{"formula": "densified amorphous SiO2", "case": "one Xe atom, at one cell's bottleneck, in a ring of 8 Si and 8 O atoms, centred 1.76 Å from the nearest atom of the undisturbed glass, closest contact Xe to O 2.69 Å, at the transition state", "xc": "r²SCAN+rVV10", "remark": "the glass is a bond-switching model", "Bader charge on Xe [e]": 0.07, "maximum atomic displacement of the glass [Å]": 0.95, "strain energy of the glass network [eV]": 1.69}